rutile titanium dioxide (P42/mnm), point defect Vac_Ti, charge -3, spin 1/2, about C1 symmetry, nucleus: O with 3 Ti at 1.89 to 2.06 Å, 2.83 Å from the atom with the most spin | DFT-HSE06 (remark: this charge is never the stable one) | ¹⁷O A-tensor eigenvalue of smallest magnitude -0.06 MHz | intermediate-magnitude principal value of the ¹⁷O hyperfine tensor -0.17 MHz | principal component of A(¹⁷O) with the largest absolute value -11.9 MHz | core contribution to the ¹⁷O Fermi contact term 3.15 MHz
a regular Hf-O bond near the interface of orthorhombic Hf0.5Zr0.5O2(100) on amorphous SiO2, 0.2 Å into the orthorhombic Hf0.5Zr0.5O2 from interface 1, total charge 0, reaction: Hf-O + H2 → Hf-H + H-O | RPBE (remark: one path at one site in one model; not checked against measurements) | activation energy of the forward reaction 2.58 eV | reverse activation energy 2.19 eV | ΔE_rxn 0.38 eV
dissociative electron capture by gaseous RhH(CO)4 to give Rh(CO)4⁻ and atomic hydrogen | PBE0-D3(BJ)//ωB97X-D3(BJ) (remark: not checked against measurements) | thermodynamic energy threshold E_thr at 0 K 0.02 eV
B1 hafnium nitride, r2SCAN lattice parameters and atomic positions | LAK | v_F (Fermi-surface average) 11.8 ×10⁵ m/s
β-Si3N4 (P63/m), C on N's site next to P on Si's site, charge -1, spin 1/2, on the N site with 3 Si at a mean 1.74 Å, about Cs symmetry, nucleus: N with 1 P at 1.73 Å and 2 Si at 1.73 to 1.75 Å, 1.73 Å from the atom with the most spin | r2SCAN on HSE06 geometries (remark: this charge is never the stable one; in a test radical the isotropic part was over 25% off the all-electron value) | isotropic ¹⁴N hfcc 11.9 MHz | ¹⁴N dipolar HFCC A_dip (A∥ = A_iso + 2A_dip) 0.66 MHz
amorphous SiO2 surface with an OH density of 4.1 nm⁻², reaction O-H* + Ru(acac)3 → O-Ru(acac)2* + Hacac (Ru(acac)3 = tris(acetylacetonato)ruthenium) at a full inhibitor layer of (dimethylamino)trimethylsilane (bound by SiMe3(NMe2) + H* → SiC3H9* + C2H7N; 2.8 per nm²), less one molecule per cell,, 1.45 nm² supercell, gas pressure 10 Pa | transition-state theory on rev-vdW-DF2//r2SCAN+rVV10 (remark: not checked against measurements; crowded by its periodic images; from a constrained structure, not a true saddle; one patch of a glass that a learned potential made; the slab has a lower form; the top may be a constrained point on the way into the layer; with estimated vibrations) | k_B T² d ln k/dT for the reaction from the adsorbed state at 250 °C 2.05 eV | log10 of the first-order rate constant for reaction of the adsorbed species, in s⁻¹, at 250 °C -9.3
gas-phase reaction LaCp2(iBu) → LaCp2 + iBu | PBE0-D3(BJ) | length of the La-C bond to the dissociating ligand before dissociation 2.485 Å | overall Wiberg-Mayer bond order between the leaving ligand and the rest of the complex 0.78 | inverse compliance constant of the breaking bond 120 N/m | sum of Bader atomic charges over the leaving ligand in the reactant -0.58 e | D_e to unrelaxed fragments 293 kJ mol⁻¹
amorphous InGaZnO4 (cooled at 270 K/ps), In atom (bonded to 5 O; 3.93 Å from the defect) at an O vacancy (charge +2; the missing O was bonded to 1 In, 1 Ga and 2 Zn; nearest metals Ga at 2.2 Å, In at 2.4 Å, Zn at 2.7 Å, Zn at 2.9 Å and Ga at 3.3 Å) | HSE06 on r2SCAN geometries (remark: such values missed their lab check, which had only other elements; a learned potential made the glass) | ¹¹⁵In quadrupole coupling C_Q (eQV_zz/h) 230 MHz
hexagonal gallium nitride (P63mc), wurtzite-type, uniaxial tensile stress ∥ [0001] added to a fixed isotropic tension of 2 GPa, cell otherwise relaxed, stress and strain taken from the prestressed state | DFT-r2SCAN | lateral strain ε_lat parallel to [2-1-10] at 1% axial extension -0.2 % | lateral strain ε_lat parallel to [2-1-10] at 2.5% axial extension -0.4 % | lateral strain ε_lat parallel to [2-1-10] at 5% axial extension -0.7 % | lateral strain ε_lat parallel to [2-1-10] at 7.5% axial extension -1.0 % | lateral strain ε_lat parallel to [2-1-10] at 10% axial extension -1.1 % | lateral strain ε_lat parallel to [2-1-10] at 12.5% axial extension -1.2 %
cubic tantalum (Im-3m), Cu_Ta at the unstable stacking fault along the 1/2[1-11] slip path on (110) | DFT-r2SCAN | net atomic charge of Cu from Bader analysis, site nearest the fault plane -0.84 e | d_min(Cu–X) at the site nearest the fault plane, X = any neighboring atom 2.737 Å | net atomic charge of Cu from Bader analysis, far from the fault -0.79 e | d_NN(Cu) far from the fault 2.844 Å | defect relaxation volume away from the fault, in the bulk-like region -5.4 Å^3
monoclinic ZrO2 (P21/c), Re on Zr's site, net spin 1 μB at charge +2 and 2 μB at charge +1 | DFT-HSE06 (remark: such values missed their lab check) | lattice relaxation energy in charge state +2, starting from the relaxed structure of charge state +1 0.96 eV | S_HR in charge state +2, from the geometry of charge state +1 20 | effective mode energy in charge state +2, one-dimensional +2/+1 configuration coordinate 42 meV | lattice relaxation energy in charge state +1, starting from the relaxed structure of charge state +2 1.03 eV | S_HR in charge state +1, from the geometry of charge state +2 22 | effective mode energy in charge state +1, one-dimensional +2/+1 configuration coordinate 41 meV
polar Pca2₁ phase of Hf0.5Zr0.5O2 with 6.25 cat.% In and 6.25 cat.% Ta, stress-free, single Hf14Zr14In2Ta2O64 special quasirandom structure, collective polarization reversal through the Pbcm intermediate with oxygen crossing the cation planes | r2SCAN+rVV10 (remark: this method missed its lab check; real films switch at far lower fields) | intrinsic coercive field for forward switching, from the steepest slope of the energy path 15.6 MV/cm | theoretical intrinsic coercivity from the steepest slope of the polarization-reversal path, backward 15.5 MV/cm